Calculated properties

the Si(NH₂)₃-NH₂ + H₃O⁺ acid hydrolysis reaction in water (Si–N cleavage, silicon nitride cluster model) (1 further explicit water, etchant at 1 mol/L, associative path) was studied in ωB97M-V/C-PCM//B3LYP-D4 (remark: this method missed its lab check; with so few waters the barrier may be far off; ωB97M-V's Si-N barriers are far below those from measured etch rates), where its effective activation Gibbs energy at 25 °C (maximum rise above the lowest preceding minimum, reactants included) equals 30.7 kJ/mol and its log10 of the pseudo-first-order Eyring rate constant per bond in s⁻¹ at 25 °C and 1 mol/L etchant equals 7.4.
Within r2SCAN on HSE06 geometries, Si on In's site next to a vacancy of In in zinc-blende InP [F-43m] (charge -1, spin 1/2, about C1 symmetry, nucleus: P with 3 In at 2.51 to 2.53 Å, 3.95 Å from the atom with the most spin) (remark: the isotropic part lacks core polarization) is found to have an isotropic component of the phosphorus-31 hyperfine tensor of 83.4 MHz and a b(³¹P) (A∥ = a + 2b) of 10.7 MHz.
Within r2SCAN+rVV10, the ligand transfer O* + SF4 → O-SF3* + F*, which hands F to a top Sc atom (originally bonded to 5 O) on pristine bixbyite Sc₂O₃(111) surface (1.67 nm² cell) (remark: not checked against measurements; a barrierless path may exist; the ligand ends on another atom) is found to have an activation energy from the adsorbed state of 0.04 eV, an apparent activation barrier relative to the separated reactants of -1.10 eV and a backward reaction barrier of 0.81 eV.
Within HSE, the complex formed by S substituting for C and Ti substituting for Si in 4H-SiC [P6₃mc] (4H polytype, charge 0, spin 1, on the quasi-cubic site of C and the quasi-cubic site of Si, about C3v symmetry, nucleus: C with 4 Si at 1.86 to 1.89 Å, 5.31 Å from the atom with the most spin, mean of 3 alike) is found to have a smallest-magnitude principal value of the ¹³C hyperfine tensor of 3.35 MHz, a principal ¹³C hyperfine coupling constant of intermediate magnitude of 3.36 MHz, an A(¹³C) principal value (largest in magnitude) of 4.53 MHz and a core-polarization correction to the ¹³C Fermi-contact hyperfine coupling of -0.20 MHz.